A neutral O vacancy (site 2 of 2) in Ba2 Fe3 La1 O9 [P-3m1] (45-atom cell, from the pure elements) was studied in PBEsol, where its energy of formation equals 2.43 eV. Within r²SCAN+SOC, a neutral W vacancy (site 3 of 3) in C6 Mo1 Nb2 W3 [Pmm2] (48-atom cell, from the pure elements) (remark: doubtful: it includes the strain energy of another functional's geometry) is found to have an energy of formation of 5.45 eV. A neutral Al vacancy (next to 6 Al, 3 Nb and 3 Zr) in Zr3NbAl2C2 [P3m1] (32-atom cell, from the pure elements) was studied in PET-MAD-S 1.6 (machine-learned potential), where its energy of formation equals 2.88 eV. A neutral Ta vacancy in Ta2Mo3 [R-3m] (35-atom cell, Ta-rich) was studied in PBEsol, where its energy of formation equals 4.58 eV. Within r²SCAN+rVV10, a neutral Mn vacancy in Co2 Mn1 Mo1 [P4/mmm] (32-atom cell, from the pure elements) (remark: doubtful: it includes the strain energy of another functional's geometry) is found to have an energy of formation of 4.51 eV. Within PBEsol, a neutral Ni vacancy (next to 8 Al, 2 Ni and 4 Rh) in Al7 Co1 Ni3 Rh3 [P1] (28-atom cell, from the pure elements) is found to have an energy of formation of 1.03 eV. Within optB88-vdW, a neutral Pt-on-Pd antisite in PtPdSi [P4/nmm] (24-atom cell, from the pure elements) (remark: doubtful: it includes the strain energy of another functional's geometry) is found to have an energy of formation of 0.14 eV. A neutral S vacancy in Pb4 S1 Se2 Te1 [P-1] (32-atom cell, from the pure elements) was studied in PET-OMat-S (machine-learned potential), where its energy of formation equals 2.04 eV. A neutral Zn antisite on the Al site (site 2 of 3) in Ag3 Al4 Ba2 Zn1 [P-4m2] (40-atom cell, from the pure elements) was studied in PBEsol, where its energy of formation equals 0.25 eV. A neutral Hf vacancy (site 2 of 2) in Hf1 N3 Nb1 Ta1 [P3m1] (48-atom cell, from the pure elements) was studied in PBEsol, where its energy of formation equals 1.76 eV. Within r²SCAN+D3(BJ), a neutral In-on-As antisite (next to 4 In) in In7GaP6As2 [Pm] (32-atom cell, from the pure elements) (remark: doubtful) is found to have an energy of formation of 2.39 eV. Within r2SCAN, a neutral Be interstitial in BeCu2I4 [I-42m] (35-atom cell, from the pure elements) is found to have an energy of formation of 1.87 eV. Within r2SCAN, a neutral Sn vacancy in O4 Pt1 Sn1 [P2/m] (24-atom cell, from the pure elements) (remark: doubtful: it includes the strain energy of another functional's geometry) is found to have an energy of formation of 9.00 eV. Within r²SCAN-L, a neutral Ga-on-Ti antisite (14-fold site) in Ti6Ga2N [P4/mmm] (36-atom cell, from the pure elements) (remark: doubtful: it includes the strain energy of another functional's geometry) is found to have an energy of formation of 2.45 eV. Within r2SCAN, a neutral Ni vacancy (site 1 of 3) in La1 Mg2 Ni9 [R-3m] (36-atom cell, from the pure elements) is found to have an energy of formation of 1.62 eV. A neutral Si antisite on the Ni site in Hf2 Ni1 Si3 [Fmmm] (36-atom cell, from the pure elements) was studied in HSE06 (remark: doubtful: it includes the strain energy of another functional's geometry), where its energy of formation equals 3.70 eV. A neutral Ge vacancy in Ge3 Si1 [R-3] (64-atom cell, Si-rich) was studied in MACE-MPA-0 (machine-learned potential), where its energy of formation equals 1.54 eV. Within PET-OMat-S (machine-learned potential), a neutral Mn vacancy (site 4 of 5) in Co1 Fe1 Mn14 [P4/mmm] (32-atom cell, from the pure elements) (remark: doubtful: it relaxed to a cell whose proportions differ from the given one's by over 8%) is found to have an energy of formation of 2.53 eV. A neutral Ga vacancy (site 2 of 2) in GaAlBP3 [Cm] (36-atom cell, from the pure elements) was studied in PBEsol, where its energy of formation equals 3.81 eV. Within optPBE-vdW, a neutral S vacancy (next to 2 Cu and 1 S) in Ag1 Cu1 S6 [P-1] (32-atom cell, from the pure elements) (remark: doubtful: it includes the strain energy of another functional's geometry) is found to have an energy of formation of 0.46 eV. A neutral Al vacancy in Al2 Cl8 V1 [C2/c] (44-atom cell, from the pure elements) was studied in r²SCAN+rVV10 (remark: doubtful: it includes the strain energy of another functional's geometry), where its energy of formation equals 4.56 eV. Within GAM, a neutral Co vacancy in Bi1 Co2 Ga1 Nb2 [I-42d] (24-atom cell, from the pure elements) (remark: doubtful: it includes the strain energy of another functional's geometry) is found to have an energy of formation of 1.94 eV. Within PET-OMat-S (machine-learned potential), a neutral Ru vacancy in In5 Ru1 Y1 [P4/mmm] (28-atom cell, from the pure elements) is found to have an energy of formation of 0.44 eV. A neutral Ti vacancy in Cu5 Ti1 [F-43m] (24-atom cell, Cu-rich) was studied in PBEsol, where its energy of formation equals 2.39 eV. A neutral O interstitial in PtNi2B [Cmcm] (24-atom cell, from the pure elements) was studied in r²SCAN+rVV10, where its energy of formation equals 0.54 eV. A neutral Sb vacancy (next to 1 Ga and 3 In) in Al3 Ga1 In4 Sb8 [R3m] (32-atom cell, from the pure elements) was studied in r2SCAN, where its energy of formation equals 2.56 eV. Within PET-OMat-S (machine-learned potential), a neutral Se vacancy (next to 2 Cr, 1 Cu and 1 Sb) in Cu2Cr3SbSe8 [R-3m] (28-atom cell, from the pure elements) is found to have an energy of formation of 1.76 eV. A neutral Ti vacancy (site 2 of 2) in Nb1 O8 Ti3 [C2/m] (36-atom cell, from the pure elements) was studied in MACE-MPA-0 (machine-learned potential), where its energy of formation equals 5.83 eV. A neutral Ti vacancy in Nb2 Sn1 Ti1 [P4_2/mmc] (32-atom cell, from the pure elements) was studied in PBEsol, where its energy of formation equals 2.17 eV. A neutral Se vacancy in Co1 Se2 Ti3 Zr3 [P31m] (27-atom cell, from the pure elements) was studied in r2SCAN, where its energy of formation equals 4.80 eV. Within PBEsol, a neutral N vacancy in antiperovskite Co3CuN (35-atom cell, from the pure elements) is found to have an energy of formation of 0.84 eV. Within r2SCAN, a neutral S vacancy in Co2 Fe1 S4 [I4_1/amd] (28-atom cell, from the pure elements) (remark: doubtful: the cells may be in different spin or electronic states, so their differences needn't come from the stated change) is found to have an energy of formation of 0.25 eV.